Simulation summary

DFT-PBEsol predicts that adsorbed P* on the (111) facet of cubic Cu (Fm-3m) (P in a mid-terrace hcp site on unreconstructed vicinal (332), coordinated to 3 terrace Cu, close-packed B-type steps (triangular microfacet), terrace width 11.7 Å, one P per 7.6 Å of step) has a height relative to the unrelaxed terrace of 1.57 Å and a nearest P–Cu separation of 2.20 Å.
DFT-PBEsol gives the solute element Si at the (110)-oriented free surface of cubic W (Im-3m) (unreconstructed vicinal (5 4 -1) surface, steps along [1-11], terrace width 11.6 Å, one Si per 8.2 Å of step length, Si adatom at a terrace site) a height relative to the unrelaxed terrace of 1.72 Å and a nearest Si–W separation of 2.43 Å.
DFT-PBEsol gives adsorbed F* on the (110) facet of cubic AlRu (Pm-3m) (F at the terrace centre of unreconstructed vicinal (5 4 -1) (terraces 10.9 Å, step line [1-11]), one F every 10.3 Å of step, coordination 1 Al + 1 Ru, all of the terrace) a vertical distance above the unrelaxed terrace plane, smaller of 2 distinct values of 1.56 Å, a height above the unrelaxed terrace, the higher of its 2 distinct values of 1.57 Å, a minimum F–Al separation (smallest of its 2 different values) of 1.78 Å and a minimum F–Al separation (largest of its 2 different values) of 1.79 Å.
DFT-PBEsol predicts that adsorbed Br* on the (0001) facet of hexagonal Ru (P63/mmc) (Br at a mid-terrace fcc site, coordinated to 3 terrace Ru atoms, one Br every 8.1 Å along the step direction, B-type step (close-packed, triangular microfacet), unreconstructed stepped (01-19) surface with alternating A/B steps and terraces averaging 10.5 Å wide) has a height relative to the unrelaxed terrace of 1.98 Å and a nearest Br–Ru separation of 2.55 Å.